PBEsol on HSE06 geometries predicts that a substitutional Sc atom (Sc_Si) in Si-I (charge 0, spin 1/2, about Cs symmetry, nucleus: Si with 4 Si at 2.32 to 2.36 Å, 2.32 Å from the atom with the most spin, mean of 2 alike) (remark: sensitive to the k-mesh) has a Voronoi atomic spin population ρ of 0.018 electrons.
RPBE//rev-vdW-DF2 gives the decomposition of chemisorbed or physisorbed CH3CHC to surface-bound CH2CHC and H on N/Ti-terminated TiN(100) (remark: not checked against measurements) a reaction energy for separately adsorbed reactants and products of 1.09 eV.